DFT results

With harmonic transition-state theory on RPBE//rev-vdW-DF2, we obtain for the surface reaction MoO((CH3)3CN)(ads) → Mo((CH3)3CN)(ads) + O(ads) on Mo(111) a log10 of the forward rate constant in s⁻¹ (200 °C) of 3.1, a log10 of the forward rate constant in s⁻¹ (300 °C) of 4.9, a log10 of the forward rate constant in s⁻¹ (400 °C) of 6.1 and a log10 of the backward rate constant in s⁻¹ (300 °C, per site at unit coverages) of 10.9. With harmonic transition-state theory on rev-vdW-DF2, we obtain for *CH3C(O)NCH2 → *CH3C(O)NCH + *H over Cu(111) (remark: this method missed its lab check on barriers) a log10 of the forward rate constant in s⁻¹ (200 °C) of 1.2, a log10 of the forward rate constant in s⁻¹ (300 °C) of 3.3, a log10 of the forward rate constant in s⁻¹ (400 °C) of 4.9, a log10 of the backward rate constant in s⁻¹ (300 °C, per site at unit coverages) of 8.7 and a log10 of the reaction probability per collision from the gas (300 °C) of -4.2. Calculations on *BCl2 → *BCl + *Cl over Ru(0001) with harmonic transition-state theory on optB88-vdW//rev-vdW-DF2 (remark: the same calculation in rev-vdW-DF2 missed its lab check on barriers) yield a log10 of the forward rate constant in s⁻¹ (200 °C) of 12.0, a log10 of the forward rate constant in s⁻¹ (300 °C) of 12.1, a log10 of the forward rate constant in s⁻¹ (400 °C) of 12.2 and a log10 of the backward rate constant in s⁻¹ (300 °C, per site at unit coverages) of 2.7. With harmonic transition-state theory on r²SCAN+rVV10//rev-vdW-DF2, we obtain for the elementary step CH2CH* + O* → CH2C* + OH* on Ir(111) (remark: the same calculation in rev-vdW-DF2 missed its lab check on barriers) a log10 of the forward rate constant in s⁻¹ (200 °C, per site at unit coverages) of 1.4, a log10 of the forward rate constant in s⁻¹ (300 °C, per site at unit coverages) of 3.5, a log10 of the forward rate constant in s⁻¹ (400 °C, per site at unit coverages) of 5.0 and a log10 of the backward rate constant in s⁻¹ (300 °C, per site at unit coverages) of 0.6. With harmonic transition-state theory on optB88-vdW//rev-vdW-DF2, we obtain for the bond-breaking step that turns adsorbed CH3N(C)CH2CH2N(C)CH3 into adsorbed CH3N(C)CH2CH2N(C)CH2 plus hydrogen adatom on Al/Co-terminated CoAl(110) (remark: the same calculation in rev-vdW-DF2 missed its lab check on barriers) a log10 of the forward rate constant in s⁻¹ (200 °C) of -0.4, a log10 of the forward rate constant in s⁻¹ (300 °C) of 1.9, a log10 of the forward rate constant in s⁻¹ (400 °C) of 3.6 and a log10 of the backward rate constant in s⁻¹ (300 °C, per site at unit coverages) of 4.5. With harmonic transition-state theory on optB88-vdW//rev-vdW-DF2, we obtain for the reaction Al(N(CH3)2)I* → AlI* + N(CH3)2* on Al/Sc-terminated Al3Sc(111) (remark: the same calculation in rev-vdW-DF2 missed its lab check on barriers) a log10 of the forward rate constant in s⁻¹ (200 °C) of 6.2, a log10 of the forward rate constant in s⁻¹ (300 °C) of 7.5, a log10 of the forward rate constant in s⁻¹ (400 °C) of 8.4 and a log10 of the backward rate constant in s⁻¹ (300 °C, per site at unit coverages) of 10.7. Calculations on the reaction CH2CNC* → CH2C* + CN* on Co/Si-terminated CoSi(100) with harmonic transition-state theory on rev-vdW-DF2 (remark: this method missed its lab check on barriers) yield a log10 of the forward rate constant in s⁻¹ (200 °C) of 2.4, a log10 of the forward rate constant in s⁻¹ (300 °C) of 4.5, a log10 of the forward rate constant in s⁻¹ (400 °C) of 5.9 and a log10 of the backward rate constant in s⁻¹ (300 °C, per site at unit coverages) of 7.5. With harmonic transition-state theory on rev-vdW-DF2, we obtain for the elementary step Si2Cl6_ad → 2 SiCl3_ad on Si-terminated NiSi2(111) (remark: this method missed its lab check on barriers; a lower path, on which other bonds change too, may exist; only an estimate, as no saddle converged) a log10 of the forward rate constant in s⁻¹ (200 °C) of 2.0, a log10 of the forward rate constant in s⁻¹ (300 °C) of 3.8, a log10 of the forward rate constant in s⁻¹ (400 °C) of 5.2, a log10 of the backward rate constant in s⁻¹ (300 °C, per site at unit coverages) of -8.4 and a log10 of the reaction probability per collision from the gas (300 °C) of -9.3. Calculations on CoH(PF3)2(ads) → Co(PF3)2(ads) + H(ads) on Si-terminated CoSi2(111) with harmonic transition-state theory on RPBE//rev-vdW-DF2 yield a log10 of the forward rate constant in s⁻¹ (200 °C) of 12.2, a log10 of the forward rate constant in s⁻¹ (300 °C) of 12.4, a log10 of the forward rate constant in s⁻¹ (400 °C) of 12.5 and a log10 of the backward rate constant in s⁻¹ (300 °C, per site at unit coverages) of 9.7. Calculations on Al(CH3)3F_ads + RhF5_ads → Al(CH3)2F_ads + Rh(CH3)F5_ads over Rh(111) with harmonic transition-state theory on optB88-vdW//rev-vdW-DF2 (remark: the same calculation in rev-vdW-DF2 missed its lab check on barriers; a bond is so stretched that an adsorbate may be little more than its pieces; a pose with a barely broken bond is lower; only an estimate, as no saddle converged; further bonds break past the saddle) yield a log10 of the forward rate constant in s⁻¹ (200 °C, per site at unit coverages) of 5.7, a log10 of the forward rate constant in s⁻¹ (300 °C, per site at unit coverages) of 6.8 and a log10 of the forward rate constant in s⁻¹ (400 °C, per site at unit coverages) of 7.6. Calculations on the surface reaction CH3NC(CH3)NCH2_ads → CH3CNCH3_ads + CH2N_ads at the Al-terminated (001) surface of θ-CuAl2 with harmonic transition-state theory on r²SCAN+rVV10//rev-vdW-DF2 (remark: the same calculation in rev-vdW-DF2 missed its lab check on barriers) yield a log10 of the forward rate constant in s⁻¹ (200 °C) of 1.5, a log10 of the forward rate constant in s⁻¹ (300 °C) of 3.4, a log10 of the forward rate constant in s⁻¹ (400 °C) of 4.7, a log10 of the backward rate constant in s⁻¹ (300 °C, per site at unit coverages) of 3.5 and a log10 of the reaction probability per collision from the gas (300 °C) of 0.0. With harmonic transition-state theory on rev-vdW-DF2, we obtain for the reaction SiClOCH(CH3)2* → CH3CH(CH3)O* + SiCl* on Si-terminated C49-TiSi2(021) (axes a < c < b) (remark: this method missed its lab check on barriers) a log10 of the forward rate constant in s⁻¹ (200 °C) of 8.5, a log10 of the forward rate constant in s⁻¹ (300 °C) of 9.2, a log10 of the forward rate constant in s⁻¹ (400 °C) of 9.7 and a log10 of the backward rate constant in s⁻¹ (300 °C, per site at unit coverages) of 3.1. Calculations on the reaction CH3C(CH2)(CH3)N* → CH3C(CH2)CH3* + N* on W(110) with harmonic transition-state theory on RPBE//rev-vdW-DF2 yield a log10 of the forward rate constant in s⁻¹ (200 °C) of 6.0, a log10 of the forward rate constant in s⁻¹ (300 °C) of 7.3, a log10 of the forward rate constant in s⁻¹ (400 °C) of 8.2 and a log10 of the backward rate constant in s⁻¹ (300 °C, per site at unit coverages) of 2.1. Calculations on the reaction SiF* → F* + Si* on Ru/Si-terminated CsCl-type RuSi(110) with harmonic transition-state theory on optB88-vdW//rev-vdW-DF2 (remark: the same calculation in rev-vdW-DF2 missed its lab check on barriers) yield a log10 of the forward rate constant in s⁻¹ (200 °C) of 2.6, a log10 of the forward rate constant in s⁻¹ (300 °C) of 4.3, a log10 of the forward rate constant in s⁻¹ (400 °C) of 5.5 and a log10 of the backward rate constant in s⁻¹ (300 °C, per site at unit coverages) of 11.0. Calculations on SiFI3(ads) → SiI3(ads) + F(ads) on Si-terminated Mo3Si(110) with harmonic transition-state theory on RPBE//rev-vdW-DF2 yield a log10 of the forward rate constant in s⁻¹ (200 °C) of -2.3, a log10 of the forward rate constant in s⁻¹ (300 °C) of 0.4, a log10 of the forward rate constant in s⁻¹ (400 °C) of 2.4, a log10 of the backward rate constant in s⁻¹ (300 °C, per site at unit coverages) of -2.6 and a log10 of the reaction probability per collision from the gas (300 °C) of -10.6. Calculations on Ti(NH)I(ads) → TiI(ads) + NH(ads) on mixed-terminated (N/Ti) TiN(100) with harmonic transition-state theory on rev-vdW-DF2 (remark: this method missed its lab check on barriers) yield a log10 of the forward rate constant in s⁻¹ (200 °C) of -15.1, a log10 of the forward rate constant in s⁻¹ (300 °C) of -10.3, a log10 of the forward rate constant in s⁻¹ (400 °C) of -6.9 and a log10 of the backward rate constant in s⁻¹ (300 °C, per site at unit coverages) of 10.7. Calculations on the reaction NbH3(cyclo[CCHCHCHCH])(Cp)* → NbH3(Cp)* + cyclo[CCHCHCHCH]* on Si-terminated NbSi2(10-12) with harmonic transition-state theory on rev-vdW-DF2 (remark: this method missed its lab check on barriers) yield a log10 of the forward rate constant in s⁻¹ (200 °C) of 1.2, a log10 of the forward rate constant in s⁻¹ (300 °C) of 3.5 and a log10 of the forward rate constant in s⁻¹ (400 °C) of 5.1. With harmonic transition-state theory on r²SCAN+rVV10//rev-vdW-DF2, we obtain for the reaction CN* → C* + N* on Si-terminated TiSi(210) (axes b < c < a) (remark: the same calculation in rev-vdW-DF2 missed its lab check on barriers) a log10 of the forward rate constant in s⁻¹ (200 °C) of -3.8, a log10 of the forward rate constant in s⁻¹ (300 °C) of -0.8 and a log10 of the forward rate constant in s⁻¹ (400 °C) of 1.2. Calculations on the elementary step Mo(NH3)Cl4* → Mo(HCl)(NH2)Cl3* on β-Mo2N(001) with Mo/N termination with harmonic transition-state theory on RPBE//rev-vdW-DF2 yield a log10 of the forward rate constant in s⁻¹ (200 °C) of -1.3, a log10 of the forward rate constant in s⁻¹ (300 °C) of 1.1, a log10 of the forward rate constant in s⁻¹ (400 °C) of 2.7 and a log10 of the backward rate constant in s⁻¹ (300 °C) of 10.1. With harmonic transition-state theory on r²SCAN+rVV10//rev-vdW-DF2, we obtain for the bond-breaking step that turns adsorbed Ir(C2H5)F5 into adsorbed Ir(C2H4)F5 plus hydrogen adatom on Al/Ir-terminated IrAl(110) (remark: the same calculation in rev-vdW-DF2 missed its lab check on barriers; the path may rise further; only an estimate, as no saddle converged; further bonds break past the saddle) a log10 of the forward rate constant in s⁻¹ (200 °C) of 11.1, a log10 of the forward rate constant in s⁻¹ (300 °C) of 11.1, a log10 of the forward rate constant in s⁻¹ (400 °C) of 11.1 and a log10 of the backward rate constant in s⁻¹ (300 °C, per site at unit coverages) of 5.3. With harmonic transition-state theory on optB88-vdW//rev-vdW-DF2, we obtain for *CH3O → *HCHO + *H over Co(0001) (remark: the same calculation in rev-vdW-DF2 missed its lab check on barriers) a log10 of the forward rate constant in s⁻¹ (200 °C) of 3.7, a log10 of the forward rate constant in s⁻¹ (300 °C) of 5.3, a log10 of the forward rate constant in s⁻¹ (400 °C) of 6.5 and a log10 of the backward rate constant in s⁻¹ (300 °C, per site at unit coverages) of 8.6.